Computed values

According to HSE06@PBE, InAlO3 in Cm (+1.6% biaxial strain in the (010) plane, other dimensions held) has a calculated E_g of 3.42 eV.
According to r2SCAN+D3(BJ), calcium carbonate in Pnma (+1.6% biaxial strain parallel to (001), zero out-of-plane strain) (remark: doubtful) has a m_h* (harmonic average over directions) of 2.954 m₀.
According to PET-OMat-S (machine-learned potential), InB₃N₂As₂ in R3m (remark: without LO-TO splitting) has a top zone-centre optical mode of 1153 cm-1.
At the LDA level, Ti₃SrBa₂O₉ in P4mm ((001)-plane biaxial strain: +0.8%) shows a unit-cell parameter a of 3.943 angstrom, a c lattice constant of 11.69 angstrom, a density ρ of 5.937 g cm⁻³, a mean nearest-neighbor separation of 2.106 angstrom, a min. O–1NN distance of 1.876 angstrom and a maximum first-shell bond length around oxygen of 2.010 angstrom.
At the rev-vdW-DF2 level, 4H-stannic sulfide shows an average volume per atom of 23.3 Å^3/atom.
According to PET-MAD-S 1.6 (machine-learned potential), Mo₇W in P2/m has a frequency of the lowest Γ-point optical mode (negative values denote imaginary frequencies) of 91.04 cm-1.
At the LDA (VWN) level, Co₂Ta in Fd-3m shows a total magnetic moment per atom of 0.00 Bohr magnetons per atom.
At the revTPSS level, CoMoSi₄ in R-3m (at 10 GPa) shows an electronic density of states near the Fermi level (within about 0.2 eV) of 0.358 states/eV per atom.
At the SevenNet-l3i5 (machine-learned potential) level, Ta2NbN3 in P-62m (+1% uniaxial strain along [0001]) shows an average volume per atom of 11.8 Å^3/atom.
At the PBE level, TaRu3 in Pm-3m shows a density ρ of 13.60 g cm⁻³, a mean nearest-neighbor separation of 2.755 angstrom, a unit-cell parameter a of 3.896 angstrom and a mean distance d_avg of the 12 nearest atoms from the Ru site of 2.755 angstrom.
At the PBEsol level, Li2SbVO6 in R-3 shows a frequency of the lowest Γ-point optical mode (negative values denote imaginary frequencies) of 146.5 cm-1.
At the PBE level, Zn₂CdMg₂O₅ in R3m (-1% uniaxial deformation along [11-20]) shows an electron band mass of 0.22 m₀.